First-principles data

SnSSe [C2/m, No. 12] / SevenNet-l3i5+D3(BJ) (machine-learned potential) / mean atomic volume 24.5 Å³ per atom